According to r2SCAN+rVV10, Bi-Nb-Ti-O glass (cation ratio Bi:Nb:Ti = 68:20:12) (remark: a learned potential made the glass) has a gravimetric density of 7.345 g/cm³, a Young's modulus of elasticity of 53.067 GPa, a mean cation coordination number of 5.407, a bond length (mean) of 2.184 Å and a formation energy E_f of -1.982 eV per atom. At the r2SCAN+rVV10 level, Zn-In-Ge-Ga-O glass (cation ratio Zn:In:Ge:Ga = 62:17:15:6) (remark: a learned potential made the glass; this method failed its lab check; its conductivities tend to be low) shows an Allen–Feldman κ at 100 K of 0.451 W/(m K), an Allen–Feldman κ at 150 K of 0.574 W/(m K), an Allen–Feldman κ at 200 K of 0.653 W/(m K), an Allen–Feldman κ at 250 K of 0.706 W/(m K), an Allen–Feldman κ at 400 K of 0.786 W/(m K) and an Allen–Feldman κ at 500 K of 0.809 W/(m K). At the r2SCAN+rVV10 level, germanium-arsenic-selenium glass (30 at.% Ge, 21 at.% As and 49 at.% Se) (remark: a learned potential made the glass) shows a specific mass of 4.51 g/cm³. At the r2SCAN with HSE06's shift level, germanium-tellurium glass (44 at.% Ge and 56 at.% Te) (remark: a learned potential made the glass; this method failed a lab check: Tauc gap, between like materials) shows a calculated Tauc gap of 0.423 eV. According to DFT (r2SCAN), Si24.2Ca18.2O39.8N17.9 glass (remark: a learned potential made the glass) has a static dielectric constant ε_0 of 10.006. According to hybrid DFT (HSE06), the Hf_Ge defect in GeO2 glass (average over sites) (remark: this method missed its lab check; a learned potential made the glass; only 1 of 6 sites gave a value) has an E_t − E_V, vertical transition 0 → +1 of -0.36 eV and an E_C − E_t, vertical transition 0 → +1 of 5.56 eV. According to DFT (r2SCAN), amorphous Ga29As21Ge11Se39 (remark: a learned potential made the glass) has a static dielectric constant ε_0 of 13.684. At the DFT (r2SCAN) level, the H_O defect in Y2O3 glass (average over sites) (remark: the same calculation in HSE06 failed its lab check; a learned potential made the glass) shows a (+1/0) charge transition level above the VBM of 3.73 eV and a (0/−1) charge transition level above the VBM of 3.86 eV. According to r2SCAN+rVV10, Hf-Al-La-Zr-O glass (cation ratio Hf:Al:La:Zr = 42:22:19:17) (remark: a learned potential made the glass; this method failed its lab check; its conductivities tend to be low) has an Allen–Feldman κ at 600 K of 0.981 W/(m K). According to r2SCAN with HSE06's shift, germanium-tellurium-selenium glass (43 at.% Ge, 24 at.% Te and 33 at.% Se) (remark: a learned potential made the glass) has a n (λ = 1550 nm) of 3.785. At the r2SCAN+rVV10 level, Hf-Al-Ti-Zr-O glass (cation ratio Hf:Al:Ti:Zr = 57:31:6:6) (remark: a learned potential made the glass) shows a harmonic phonon specific heat at 500 K of 0.420 J/g·K and a harmonic phonon specific heat at 600 K of 0.436 J/g·K. According to r2SCAN+rVV10, amorphous Ti38Zr33Nb29 oxide (remark: a learned potential made the glass) has an average Born effective charge of Nb of 6.16 e, an average Born effective charge of O of -2.57 e, an average Born effective charge of Ti of 5.12 e and an average Born effective charge of Zr of 5.52 e.